hafnium dioxide [Pca21], (1 0 0) slab, 7.8 Å film by r2SCAN+rVV10 (remark: doubtful: it includes the strain energy of another functional's geometry) => surface formation energy 1.80 J m-2